Simulation summary

| formula | symmetry | system | method | remark | result |
|---|---|---|---|---|---|
| Ni2VGa | Fm-3m | r2SCAN structure | r2SCAN + spin-orbit coupling + Boltzmann transport with a constant mean free path | the same calculation in r2SCAN missed its lab check; the lattice has imaginary phonons at 295 K in one or more functionals | Hall carrier concentration n_H at 295 K (from the magnitude of the mean R_H) 2.41 ×10²² cm⁻³; 295 K Hall mobility per nm of MFP 2.31 cm²/Vs |
| the aqueous reaction HF + SiH3(GeH3) → SiH3F + GeH4 | - | undissociated molecules at 1 mol/L in pure water, no explicit solvent | r2SCAN-D4/SMD//B3LYP-D4 | checked against only a few measurements; the continuum hydrates HF too weakly | Gibbs free energy change for the reaction at 25 °C -96.2 kJ/mol |
| CHF3 on θ = 0.25 ML O (fcc hollows, 2×2) on Ir(111) | - | molecularly adsorbed at 0.98 per nm² | r2SCAN+rVV10 | - | net Bader charge of the adsorbate -0.01 e; work function change upon adsorption -0.03 eV |
| wz-GaN with a cation-site B concentration of 8.33% | - | fully relaxed, one Ga44B4N48 SQS, lowest unconstrained polarization switching pathway found for 48 f.u. | HSE06 on r2SCAN+rVV10 geometries | not checked against measurements | energy barrier to polarisation reversal, ΔE_b 105.3 meV per formula unit |
| elementary step CH3CH* + * → CH3C* + H* on Mo(321) | - | - | harmonic transition-state theory on r2SCAN+rVV10//rev-vdW-DF2 | the same calculation in rev-vdW-DF2 missed its lab check on barriers | log10(k_f/s⁻¹) at 200 °C 10.5; log10(k_f/s⁻¹) at 300 °C 10.9; log10(k_f/s⁻¹) at 400 °C 11.2; log₁₀(k_−1/s⁻¹), reverse step, per site with θ = 1 for each reacting adsorbate, T = 300 °C 2.9 |
| the aqueous cleavage of the Ge-Sn bond of GeH2(OH)-SnH3 (a cluster model of GeSn) by HF | - | 3 further explicit waters, etchant at 1 mol/L, an alternative to the lowest path found, associative path | r2SCAN-D4/SMD//B3LYP-D4 | this method missed its lab check; rough, as a constrained structure stands in for a saddle | Gibbs free energy of activation ΔG‡ at 25 °C for the greatest climb from the reactants or any previously reached minimum 103.9 kJ/mol |
| aqueous cleavage of the Si-O bond of Si(OH)2-O in the ring Si(OH)2O(Si(OH)2O)3 (a cluster model of SiO2) by H3PO4 | - | 3 extra explicit H2O, [etchant] = 1 M, associative pathway | ωB97M-V/SMD//B3LYP-D4 | this method missed its lab check | electronic energy of the entrance-channel complex relative to the separated-reactant asymptote -83.3 kJ/mol; electronic energy change from the separated reactants to the first transition state (forming the Si-O bond) -38.2 kJ/mol; ΔE_el(separated reactants → intermediate adduct) -42.8 kJ/mol; electronic energy of TS2 (Si-O bond cleavage and H transfer) relative to the separated reactants -21.6 kJ/mol; ΔE_el(separated reactants → product complex) -69.5 kJ/mol |
| surface dissociation step CH3CH(CH2)CH3* + * → CH3CH(CH)CH3* + H* on Al/Ni-terminated NiAl(110) | - | - | r2SCAN+rVV10//rev-vdW-DF2 | not checked against measurements | reaction energy E_rxn, non-interacting separate adsorbates 0.16 eV |
| layered hexagonal (held flat) AlN with Zn on 25% of the cation sites and Ta on 12.5% of the cation sites | - | stress-free, one quasi-random Al30Zn12Ta6N48 cell | r²SCAN | not checked against measurements | unit-cell parameter a 3.360 Å; c-axis lattice parameter 4.355 Å |
| amorphous HfO2 surface with an OH density of 6.7 nm⁻² | - | reaction O-H* + Ru(EtCp)2 → O-Ru(EtCp)* + EtCpH (Ru(EtCp)2 = bis(ethylcyclopentadienyl)ruthenium) at a full inhibitor layer of 3-hexyne (bound by hexyne + H* → C6H11*; 2.5 per nm²), less one molecule per cell,, 1.19 nm² supercell | optB88-vdW//r2SCAN+rVV10 | not checked against measurements; one patch of a glass that a learned potential made | reaction energy with the products still adsorbed, referenced to the separated reactants 0.92 eV; reaction energy including product desorption, relative to the separated reactants 1.60 eV |
| α-quartz SiO2(10-10) with 7.6 vicinal silanols per nm² | - | surface Si atom (bonded to 4 O; 1.3 Å below the surface's top heavy atom; one of 10 alike) | HSE06 ΔSCF on r2SCAN+rVV10 geometries | its lab check passed, but had no case like this | Si 2p3/2 photoelectron peak position on a vacuum-referenced binding-energy scale calibrated with one experimental line 108.83 eV; Si 2p3/2 relative binding energy (substrate line set to zero) -0.01 eV |
| a-InGaZnO (In:Ga:Zn = 2:1:1) | - | O atom (bonded to 2 In, 1 Ga and 1 Zn; 2.80 Å from the defect) at an O vacancy holding one H (charge +1; as H on metal; the missing O was bonded to 2 In, 1 Ga and 1 Zn; nearest metals In at 2.1 Å, Zn at 2.2 Å, In at 2.2 Å, Ga at 2.5 Å and Zn at 3.0 Å) | HSE06 on r2SCAN geometries | such values missed their lab check; a learned potential made the glass | ¹⁷O quadrupolar coupling constant C_Q -2.26 MHz |